Calculations on a surface Ni atom (bonded to 6 Si, and to Ti of the adsorbate; 1.4 Å below the adsorbate-free surface's top heavy atom) beside intact adsorbed Ti(OMe)4 on clean NiSi(010) slab (Miller indices referred to the Pnma cell with b shortest) (surface concentration Γ = 0.89 nm⁻²) with r2SCAN ΔSCF on r2SCAN+rVV10 geometries (remark: its lab check passed, but had no case like this; the thin slab distorts; the surface is metastable, as it has a lower form; partly dissociated, with a bond stretched by over 18%) yield a Ni 2p3/2 core-level shift with respect to the substrate line of -0.24 eV, a Ni 2p3/2 initial-state shift vs. the substrate line of -0.20 eV and a core-hole screening contribution to the Ni 2p3/2 BE shift relative to the substrate signal of -0.04 eV. With DD-PBE0 on HSE06 geometries, we obtain for the Al-C pair (AlHf–CO) in ordered Hf0.5Zr0.5O2 [Pc] (polar orthorhombic phase, Hf and Zr in alternate (001) planes, charge 0, spin 1/2, on the O site with 2 Hf and 1 Zr at a mean 2.11 Å, about C1 symmetry, nucleus: Hf with 7 O at 2.09 to 2.28 Å, 3.11 Å from the atom with the most spin) a spin density integrated over the atom's Voronoi cell of 0.007 electrons. With r2SCAN+rVV10, we obtain for La,Y-codoped t-Hf0.5Zr0.5O2 (P42/nmc) with 6.25% La and 6.25% Y on the cation sublattice and 3.12% of O sites vacant for charge compensation (σ = 0, single SQS configuration, Hf14Zr14La2Y2O62) (remark: this method missed its lab check) an average clamped static dielectric constant of 38.2, a minimum principal value of the static relative permittivity tensor at fixed strain of 25.5, an intermediate principal static κ at fixed strain of 42.0 and a highest principal static relative permittivity at constant strain of 47.2. Calculations on a C atom (bonded to 2 H and 2 C) of intact adsorbed Si(nPr)(OMe)3 on pristine TiN(100) (surface concentration Γ = 0.56 nm⁻²) with r2SCAN ΔSCF on r2SCAN+rVV10 geometries (remark: its lab check passed, but had no case like this; the hole is probably overscreened in this small cell) yield a C 1s binding energy (referenced to the Fermi level, calibrated to one measured line) of 286.15 eV. With harmonic transition-state theory on rev-vdW-DF2, we obtain for the reaction AlH2(CH3)* → AlH(CH3)* + H* on Al/Cu-terminated η2-CuAl(001) (axes b < c < a) (remark: this method missed its lab check on barriers) a log10(kf/s⁻¹) at 200 °C of 7.3, a log10(kf/s⁻¹) at 300 °C of 8.4, a log10(kf/s⁻¹) at 400 °C of 9.2, a lg(k_rev/s⁻¹) at 300 °C, site-normalised, unit coverages of 9.2 and a log10 γ at 300 °C, γ = reaction probability per gas-surface collision of 0.0. With r2SCAN on HSE06 geometries, we obtain for a Fe-for-Ti substitution (FeTi) in rutile titanium dioxide (charge -1, spin 5/2, about D2h symmetry, nucleus: Ti with 6 O at 1.92 to 2.00 Å, 2.96 Å from the atom with the most spin, mean of 2 alike) (remark: hardly checked against measurements for such a metal; in a test radical the isotropic part was over 25% off the all-electron value) a ⁴⁷Ti Fermi contact term a_iso of -0.60 MHz and a dipolar hyperfine constant T for ⁴⁷Ti (A∥ = a_iso + 2T) of -0.18 MHz. With rev-vdW-DF2, we obtain for the band of the O-H stretch of OH bonded to Hf and La (one mode per cell) at the reacting site after the step O-H* + O-HfCl3* → (O)2HfCl2* + HCl (earlier: HfCl4 binds at O-H and loses Cl as HCl) on hydroxylated (0001) surface of hexagonal La2O3 with 10.0 OH groups per square nanometer (simulation cell of 1.2 nm²) (remark: not checked against measurements; one of several forms of this termination; the product may have lower forms) an out-of-plane IR intensity per cell of 16 km/mol. With optB88-vdW//rev-vdW-DF2, we obtain for *RuCl(CO)3 + *AlH3Cl → *RuHCl(CO)3 + *AlH2Cl on the mixed Al/Ru-terminated RuAl(110) surface (remark: the same calculation in rev-vdW-DF2 missed its lab check; further bonds break past the saddle) an activation barrier with respect to the separately adsorbed reactants of 0.54 eV. Calculations on an O atom (bonded to 3 In and 1 Zn; 2.47 Å from the defect) at an O vacancy holding one H (charge +1; as H on metal; the missing O was bonded to 3 In and 1 Zn; nearest metals Zn at 1.9 Å, In at 2.1 Å, In at 2.2 Å, In at 2.8 Å and Zn at 3.0 Å) in amorphous In-Ga-Zn oxide (In:Ga:Zn = 5:1:3) with r2SCAN (remark: such values missed their lab check; a learned potential made the glass) yield a ¹⁷O quadrupolar coupling constant C_Q of 4.22 MHz and a ηQ of 0.09. With r2SCAN, we obtain for an H interstitial near the SiO2/GaN(1-100) interface (distance to interface 2 = 2.9 Å, in a-SiO2, CN(O) = 1 at q = +1, CN(Ga) = 2 at q = -1) (remark: one site in one model; a metastable level in HSE06; its depth differs with its charge; the same calculation in HSE06 missed its lab check) a thermodynamic charge transition level ε(0/-1) referenced to the GaN valence band maximum of 1.70 eV. Calculations on the gas-phase formation of Mo(NH2NH)F4 and HF from MoF5 and N2H4 by protonolysis with ωB97X-D3(BJ) yield a reaction entropy change ΔS at 298 K and a pressure of 1 bar of -33.1 J/(mol K) and a zero-point vibrational energy contribution to the heat of reaction of -4.2 kJ/mol. Calculations on substitutional Cr on the Mo site with an adjacent H adatom in freestanding single-layer 2H-MoTe2 with HSE06 (remark: the same atoms are lower as another defect; a hybrid suits the metal reservoir poorly; a lower bound, as the guest's own compounds aren't counted; not checked against measurements) yield a neutral-state formation energy ΔHf (Mo-rich limit, Cr in equilibrium with bcc Cr and H with H2 gas) of 1.77 eV and a neutral-state formation energy ΔHf (Te-rich limit, Cr in equilibrium with bcc Cr and H with H2 gas) of 0.77 eV. With LAK on r2SCAN geometries, we obtain for an O atom (bonded to 1 Ga and 2 Zn at 1.81 to 1.95 Å) in amorphous mixed oxide of indium, gallium and zinc in the atomic proportions 1:3:6 (defect-free quenched configuration #6) (remark: such values missed their lab check; a learned potential made the glass) a ¹⁷O quadrupolar coupling constant C_Q of 4.55 MHz. Calculations on the recoil ejection of F from the surface of initially clean asymmetric-dimer Ge(100)-p(2×2) with F added to a coverage of 7.8 × 10¹⁴ atoms/cm² (individual trajectory of fluorine recoiling perpendicularly outward from the very top of the slab, initial kinetic energy 5.425 eV, 1 F–Ge bond to the surface, 0 K, 1.28 nm² cell) with r2SCAN molecular dynamics yield an E_kin,⊥ of the F atom at 7.7 fs of 3.78 eV, an E_kin,⊥ of the F atom at 17.56 fs of 2.06 eV, an E_kin,⊥ of the F atom at 31.03 fs of 1.14 eV, an E_kin,⊥ of the F atom at 45.42 fs of 0.76 eV and an E_kin,⊥ of the F atom at 64.99 fs of 0.56 eV. Calculations on wet cleavage of the Si-O bond of Si(CH2NH2)(OH)2-OSiH3 by water, no added acid or base (cluster model of a low-k film or silane monolayer) (associative reaction in pure water with 3 more waters included explicitly) with PBE0-D3(BJ)/SMD//B3LYP-D4 (remark: this method missed its lab check; the change with temperature is unreliable) yield a log10 of the per-bond transition state theory rate in s⁻¹ at 160 °C in pure H2O of 4.6. With RPBE//rev-vdW-DF2, we obtain for CH3CH2OH adsorbed on Mo(110) precovered with 1.1 PhMe per nm² (A = 1.75 nm²) (remark: the same calculation in rev-vdW-DF2 missed its lab check on clean surfaces) an E_ads (negative if bound) of -0.09 eV.